Computed values

At the HSE06 level, an O vacancy with added H near the interface of SiO2 on the polar faces of 4H-SiC (2.6 Å into a-SiO2 from interface 1 (a-SiO2 on Si-face (0001) 4H-SiC)) (remark: one site in one model; the passivant doesn't stay bonded at the defect; not checked against measurements) shows a reaction energy of defect passivation against molecular H2, with the Fermi level half the band gap above the 4H-SiC valence band edge (positive if endothermic, negative if exothermic) of 0.03 eV.